Computed values

r2SCAN predicts that Sn2PbSi5 (Cmm2) has a density of states within about 0.2 eV of the Fermi level of 0.044 states/eV per atom. PBE gives GeNiSi (F-43m) ((001)-plane biaxial strain: -2%) a density of states within about 0.2 eV of the Fermi level of 0.339 states/eV per atom, a mean Fermi velocity of 7.383 10⁵ m/s, an energy relative to the unstrained cell of 4.948 meV/atom and a mean in-plane stress, positive in tension of -2.885 GPa. r2SCAN gives TaCrCN (P3m1) a density of states within about 0.2 eV of the Fermi level of 0.490 states/eV per atom and a mean Fermi velocity of 2.686 10⁵ m/s. LDA gives BaGe (Cmcm) a density of states within about 0.2 eV of the Fermi level of 0.312 states/eV per atom. PBEsol gives ordered Hf0.6Zr0.4N (Immm) (-4.5% uniaxial deformation along [010]) a density of states within about 0.2 eV of the Fermi level of 0.290 states/eV per atom, an energy relative to the unstrained cell of 51.58 meV/atom and a uniaxial stress, positive in tension of -34.56 GPa. PBE gives CoSi2 (I4/mmm) (pressurized to 4 GPa) a density of states within about 0.2 eV of the Fermi level of 0.341 states/eV per atom, a mean Fermi velocity of 5.927 10⁵ m/s and an enthalpy relative to the P-3m1 structure of 46.94 meV/atom. PBE predicts that CsCl-type YZn ((111)-plane biaxial strain: -2%) has a density of states within about 0.2 eV of the Fermi level of 1.135 states/eV per atom, a mean Fermi velocity of 2.951 10⁵ m/s, an energy relative to the unstrained cell of 7.861 meV/atom and a mean in-plane stress, positive in tension of -2.785 GPa. LDA (VWN) predicts that antiperovskite ZnCNi3 (+3% (001) biaxial strain, out-of-plane dimension fixed) has a density of states within about 0.2 eV of the Fermi level of 0.853 states/eV per atom.